When SrRhPd2B [P4/mmm] is calculated with r²SCAN, the number of 4d electrons per rhodium atom in filled states is 8.5, the band center ε_4d − E$_{F}$ of occupied Rh states is -2.34 eV, the number of 4d electrons per palladium atom in filled states is 9.4, the band center ε_4d − E$_{F}$ of occupied Pd states is -3.39 eV, the number of 2p electrons per boron atom in filled states is 2.5 and the band center ε_2p − E$_{F}$ of occupied B states is -4.30 eV.
We ran r²SCAN+rVV10 on C14H23NO2 [P-1] and found that its electric field gradient V$_{zz}$ at N is -8.17 ×10²¹ V/m², its η of the EFG at N is 0.09, its absolute value of the nuclear quadrupole coupling constant of nitrogen is 4.04 MHz and its maximum nitrogen nuclear quadrupole resonance (NQR) frequency is 3.12 MHz.
When BaLa5Sn3 [P63/mcm] is calculated with r²SCAN, the magnitude of the Ba spin magnetic moment with spin-orbit coupling is 0.17 Bohr magnetons and the total spin moment (SOC included) is 4.15 μB per formula unit.
When Y$_{4}$SiTe$_{2}$Se [No. 10] is calculated with r²SCAN+rVV10, the L* (CIELAB colour) is 62, the colour parameter a* is 0.00, the CIE 1976 b* coordinate is 3 and the C*$_{ab}$ is 3.
When TiPb$_{2}$F$_{8}$ [No. 12] is calculated with r²SCAN, the E above hull is 0.0 meV/atom, the cohesive energy (E$_{coh}$) is 4.67 eV per atom, the ρ is 5.80 g/cm3 and the energy of formation including the spin-orbit interaction is -3.025 eV per atom.
When YBa$_{2}$NaTe$_{4}$ [No. 10] is calculated with r²SCAN+rVV10, the hole mass along the b-axis is 0.66 mₑ, the hole band mass in a direction inclined at 6° to [100] is 0.75 mₑ and the valence-band hole effective mass at an angle of 6° to the reciprocal axis c* is 1.3 mₑ.
We ran r²SCAN on Mg6Ag5Ge [P2/m] and found that its PDOS(E$_{F}$) of silver 4d orbitals per eV per atom of Ag is 0.028, its PDOS(E$_{F}$) of germanium 4s orbitals per eV per atom of Ge is 0.054 and its PDOS(E$_{F}$) of germanium 4p orbitals per eV per atom of Ge is 0.48.
We ran r²SCAN on In$_{4}$Rh$_{2}$Y$_{3}$ [No. 174] and found that its mean imaginary part of the interband dielectric function from 800 to 2500 nm is 29.